Simulation summary

Within DFT-r2SCAN, La6RhIrPt2 (space group R3) is found to have a reflectance at a wavelength of 450 nm of 41 %, a reflectance at a wavelength of 550 nm of 45 %, a reflectance at a wavelength of 633 nm of 48 % and a reflectance at a wavelength of 650 nm of 49 %.